First-principles data

GFN1-xTB (tight binding) predicts that AlB4N3P2 (space group R3m) has a mean atomic volume of 9.5 Å³ per atom.